First-principles data

Calculations on gaseous ReO2F2 (name: difluorodioxorhenium) with ωB97X-D3(BJ) yield a zero-point energy of 0.293 eV, a lowest harmonic wavenumber ν̃_min of 143 1/cm and a highest harmonic frequency ω_max of 1109 1/cm.

Calculations on an O atom (bonded to 2 In, 1 Ga and 1 Zn at 1.90 to 2.19 Å) in amorphous InGaZnO4 (cooled at 3 K/ps) (defect-free, quenched sample 3) with r2SCAN (remark: such values missed their lab check; a learned potential made the glass; the sign means little, as η is near 1) yield a ¹⁷O C_Q of -2.18 MHz and a quadrupole asymmetry parameter η of 0.95.

Calculations on [Cr(H2O)6]³⁺(aq) + C2H7NO(aq) ⇌ [Cr(C2H7NO)(H2O)5]³⁺(aq) + H2O (ligand, in any protonation state: ethanolamine) with r2SCAN-D4/SMD//B3LYP-D4 with no outer waters (remark: the same calculation in ωB97M-V/SMD missed its lab check; the method's mean absolute error on like measurements is 8.8 log units) yield a log K for binding at 25 °C of 12.4.

With HSE06+rVV10 on r2SCAN+rVV10 geometries, we obtain for single Hf atom on freestanding 1T-PtSe2 monolayer with one Se vacancy in the top Se layer (remark: not checked against measurements; may not be converged; from below, a trap on the path costs more to leave) a top-to-bottom penetration barrier (E_b) from the as-landed adsorbed state of 3.81 eV and an E_a for penetration of the sheet from below, from the landing site of 0.34 eV.

With transition-state theory on ωB97M-V//r2SCAN+rVV10, we obtain for the reaction Ru(acac)2(CO)2 → Ru(acac)2(CO)* + CO (Ru(acac)2(CO)2 = bis(acetylacetonato)dicarbonylruthenium) at a full inhibitor layer of acetic acid (bound by AcOH + OH* → C2H3O2* + H2O; 3.4 per nm²) on amorphous SiO2 with 4.1 OH per nm² (1.45 nm² cell, gas at 10 Pa) (remark: not checked against measurements; an unconfirmed saddle; crowded by its periodic images; one patch of a glass that a learned potential made; the separated products may be too high; the slab has a lower form; with estimated vibrations) a common logarithm of the net per-site reaction rate in s⁻¹ at 150 °C, competition from other reactions ignored of -11.3, a common logarithm of the net per-site reaction rate in s⁻¹ at 250 °C, competition from other reactions ignored of -9.9 and a common logarithm of the net per-site reaction rate in s⁻¹ at 350 °C, competition from other reactions ignored of -8.9.

With r2SCAN+rVV10, we obtain for single Ru atom on freestanding 1T-HfS2 monolayer with one S vacancy in the top S layer (adsorbed from below) (remark: this method missed its lab check) a z (mid-plane of the sheet = 0) of -1.48 Å.

With r2SCAN, we obtain for a surface Sc vacancy on L1_2-Al3Sc(100) with Al/Sc termination (bulk-truncated surface, most stable termination) (remark: not checked against measurements; uses lower magnetic states in which it wasn't relaxed) a HTST prefactor of 1200 THz and an absolute value of the transition-state imaginary frequency of 2.9 THz.

Calculations on Lu,Ta-codoped polar orthorhombic HfO2 (Pca2₁) with 12.5% Lu and 12.5% Ta on the cation sites (fully relaxed at zero stress, one Hf24Lu4Ta4O64 special quasirandom structure, uniform switching path that exchanges the polar and spacer layers) with HSE06 on r2SCAN+rVV10 geometries (remark: not checked against measurements; may be too low, as this method's own top may lie elsewhere; another path to the same state is lower) yield a transition-state energy for polarization switching, relative to the initial polar state of 29.7 meV per formula unit.